First-principles data

Crystal; Symmetry; System; Method; CBM depth below vacuum [eV]
F6GaInMn(11-20); P312; 8.1 Å film; DFT-PBEsol; 3.16